compound; space group; method; energy of formation [eV per atom]
ScVO3; R-3; HSE06; -3.21
Eu2HoTaO6; P21/c; r2SCAN; -3.46